Compound  Space group  Case  Method  Result
ordered Sn0.25Ge0.75  #160  (11-20) slab, hydrogen-terminated film, 6.3 Å thick  DFT-PBEsol  conduction band minimum below the vacuum level 3.62 eV
WGeSi  I4mm  (110) surface, 11.5 Å film  vdW-DF  work function Φ 4.19 eV